## interstitial H near the interface of amorphous HfO2 on amorphous SiO2, 4.0 Å into the amorphous HfO2 from interface 1, bonded to 1 O at charge +2, bonded to 3 Hf at charge -1
HISS results
remark: one site in one model; the H stays a proton, with its electrons on the stack's own atoms; its depth differs with its charge; the same calculation in HSE06 missed its lab check
U_eff (q = 0): -3.26 eV

## near-interface nitrogen vacancy in a-Al2O3/a-Si3N4, interface 2, depth 3.1 Å into a-Si3N4, 3 silicon neighbors
HISS results
remark: one site in one model; not converged with the cell's size; the same calculation in HSE06 missed its lab check
U_eff (q = 0): -0.93 eV

## O_i point defect near the interface of a-Al2O3 on a-In3GaZn2O8, depth 2.9 Å in a-Al2O3 from interface 2, q = +2: 2 Al and 1 In neighbours, q = -2: 2 Al and 1 Zn neighbours
TASK results
remark: one site in one model; includes a wider rearrangement of the stack; the defect moves or rebonds away from this site; not converged with the cell's size; its depth differs with its charge; the same calculation in HSE06 missed its lab check
U_eff (q = -1): -0.84 eV

## a Si vacancy near the interface of nitrided SiO2 on the polar faces of 4H-SiC, 5.8 Å into the 4H-SiC from interface 1, the Si face, (0001), of 4H-SiC against nitrided SiO2, at a site bonded to 4 C
r2SCAN meta-GGA results
remark: one site in one model; the same calculation in HSE06 missed its lab check
U_eff (q = -2): 0.77 eV
U_eff (q = -3): 0.35 eV

## a Ga vacancy near the interface of Si3N4 on the polar faces of Al0.25Ga0.75N, 0.7 Å into the Al0.25Ga0.75N from interface 1, the metal face, (0001), of Al0.25Ga0.75N against Si3N4, at a site bonded to 4 N
r2SCAN meta-GGA results
remark: one site in one model; includes a wider rearrangement of the stack; the same calculation in HSE06 missed its lab check
U_eff (q = +1): 1.65 eV
U_eff (q = 0): -0.43 eV

## P vacancy near the HfO2/In-terminated InP(001) interface, 2.0 Å into the InP from interface 2, the lower cation-terminated (001) face of InP against HfO2, at a site bonded to 4 In
HISS results
remark: one site in one model; includes a wider rearrangement of the stack; the same calculation in HSE06 missed its lab check
U_eff (q = +1): 0.84 eV
U_eff (q = 0): 0.10 eV
U_eff (q = -1): 0.73 eV

## an O vacancy near the interface of orthorhombic Hf0.5Zr0.5O2(100) on amorphous Al2O3, 5.1 Å into the amorphous Al2O3 from interface 2, at a site bonded to 3 Al
TASK results
remark: one site in one model; a lower structure may be missing; the same calculation in HSE06 missed its lab check
U_eff (q = +1): 0.09 eV

## H_i near the Si3N4/GaN interfaces (polar faces of GaN), interface 1: amorphous Si3N4 on the (0001) Ga-terminated face of GaN, site 2.7 Å into the Si3N4, bonded to 1 N at q = +2, to 1 Si at q = -1
TASK results
remark: one site in one model; the defect moves or rebonds away from this site; the H stays a proton, with its electrons on the stack's own atoms; the same calculation in HSE06 missed its lab check
U_eff (q = +1): 3.65 eV

## near-interface oxygen vacancy in a-HfO2/a-In2O3, interface 1, depth 3.7 Å into a-In2O3, 3 indium neighbors
HSE06 hybrid DFT results
remark: one site in one model; a lower structure may be missing; this method missed its lab check
U_eff (q = +1): -0.78 eV

## V_Ga near the interface of SiO2 on the polar faces of Al0.25Ga0.75N, depth 3.9 Å in Al0.25Ga0.75N, interface 2 = N-polar (000-1) Al0.25Ga0.75N meeting SiO2, 4 N nearest neighbours
HSE06 hybrid DFT results
remark: one site in one model; the defect moves or rebonds away from this site; includes a wider rearrangement of the stack; not converged with the cell's size; this method missed its lab check
U_eff (q = +3): 1.01 eV

## O_i point defect near the interface of a-Al2O3 on a-InGaZn4O7, 0.7 Å into the amorphous Al2O3 from interface 1, bonded to 1 Al + 3 Zn at charge +1, bonded to 1 Al + 1 Ga + 1 Zn at charge -2
HSE06 hybrid DFT results
remark: one site in one model; the defect moves or rebonds away from this site; not converged with the cell's size; this method missed its lab check
U_eff (q = -1): -0.33 eV

## Ga vacancy near the Al2O3/As-terminated In0.5Ga0.5As(001) interface, 2.4 Å into the In0.5Ga0.5As from interface 1, the upper As-terminated (001) face of In0.5Ga0.5As against Al2O3, site bonded to 4 As
HISS results
remark: one site in one model; includes a wider rearrangement of the stack; the carrier is trapped on other atoms nearby; not converged with the cell's size; the same calculation in HSE06 missed its lab check
U_eff (q = -2): -0.34 eV

## gallium vacancy near the heterointerface of pseudomorphic Al0.25Ga0.75N grown on GaN(0001), GaN (0001) Ga-face against Al0.25Ga0.75N, interface 1, 1.0 Å into GaN, site bonded to 4 N
HISS results
remark: one site in one model; a broken-symmetry spin state; the same calculation in HSE06 missed its lab check
U_eff (q = 0): 0.40 eV

## Mo vacancy near the amorphous HfO2/monolayer MoS2 interface, 3.1 Å inside the 1L-MoS2 from interface 2, site with 6 bonds to S
TASK results
remark: one site in one model; the carrier is trapped on other atoms nearby; not converged with the cell's size; a broken-symmetry spin state; the same calculation in HSE06 missed its lab check
U_eff (q = +2): 0.43 eV
U_eff (q = +1): -0.34 eV

## H_i near the interface of In0.5Ga0.5P grown pseudomorphically on GaAs(001), 5.3 Å from interface 1 on the In0.5Ga0.5P side, binds 1 P when charged +1 and 1 Ga when charged -1
TASK results
remark: one site in one model; its depth differs with its charge; the same calculation in HSE06 missed its lab check
U_eff (q = 0): -0.82 eV

## interstitial O near the interface of amorphous La2O3 on amorphous SiO2, 5.3 Å into the amorphous La2O3 from interface 1, bonded to 3 La + 1 O at charge +2, bonded to 4 La at charge -2
HISS results
remark: one site in one model; the same calculation in HSE06 missed its lab check
U_eff (q = +1): -1.32 eV

## Si monovacancy near the interface between SiO2 and Si(111), 0.7 Å into the Si from interface 2, at a site bonded to 1 O + 3 Si
TASK results
remark: one site in one model; a nearby site is lower; a lower state of another sort isn't counted; the defect moves or rebonds away from this site; not converged with the cell's size; the same calculation in HSE06 missed its lab check
U_eff (q = +1): 0.88 eV

## O_i point defect near the interface of a-Hf0.5Zr0.5O2 on a-SiO2, 5.8 Å from interface 2 in a-Hf0.5Zr0.5O2, bonded to 2 O for q = +2 and to 1 Hf + 2 Zr for q = -2
TASK results
remark: one site in one model; the defect moves or rebonds away from this site; not converged with the cell's size; its depth differs with its charge; the same calculation in HSE06 missed its lab check
U_eff (q = -1): -0.80 eV

## interstitial H near the interface of HfO2/SiO2 on Si0.75Ge0.25(001) strained to Si, 0.6 Å into the amorphous SiO2 from interface 4, the lower (001) face of Si0.75Ge0.25 against SiO2, bonded to 2 Si at charge +1, bonded to 1 Si at charge -1
r2SCAN meta-GGA results
remark: one site in one model; its depth differs with its charge; the same calculation in HSE06 missed its lab check
U_eff (q = 0): 0.27 eV

## interstitial H near the interface of pseudomorphic Al0.5Ga0.5N on GaN(0001), 2.6 Å into the Al0.5Ga0.5N from interface 2, the N face, (000-1), of GaN against Al0.5Ga0.5N, bonded to 1 Ga + 1 N at charge +1, bonded to 1 Al + 2 Ga at charge -1
HISS results
remark: one site in one model; the same calculation in HSE06 missed its lab check
U_eff (q = 0): -1.99 eV

## interstitial H near the interface of GeO2 on Ge(110), 0.9 Å into the amorphous GeO2 from interface 2, bonded to 1 O at charge +1, bonded to 1 O at charge -1
r2SCAN meta-GGA results
remark: one site in one model; includes a wider rearrangement of the stack; the H stays a proton, with its electrons on the stack's own atoms; the same calculation in HSE06 missed its lab check
U_eff (q = 0): -0.36 eV

## interstitial C defect in the near-interface region of an Al2O3/4H-SiC(0001) stack, depth 0.6 Å in the amorphous Al2O3 from interface 2 with the C-face (000-1) 4H-SiC, bonds to 1 C and 1 O when charged +2, to 1 Al, 1 C and 1 O when charged -4
r2SCAN meta-GGA results
remark: one site in one model; includes a wider rearrangement of the stack; not converged with the cell's size; the same calculation in HSE06 missed its lab check
U_eff (q = -1): -1.70 eV
U_eff (q = -2): 0.67 eV
U_eff (q = -3): -0.28 eV

## near-interface As_In in a HfO2/InAs(001) stack with an In-terminated InAs surface, InAs side of interface 2 between the lower cation-terminated InAs(001) surface and HfO2, depth 0.9 Å, site bonded to 2 As and 2 O
TASK results
remark: one site in one model; the same calculation in HSE06 missed its lab check
U_eff (q = +1): -0.31 eV

## interstitial H near the interface of amorphous Al2O3 on ZnO(11-20), distance to interface 1 = 2.7 Å, in a-Al2O3, CN(O) = 1 at q = +1, CN(Al) = 2 at q = -1
r2SCAN meta-GGA results
remark: one site in one model; not converged with the cell's size; the same calculation in HSE06 missed its lab check
U_eff (q = 0): -4.65 eV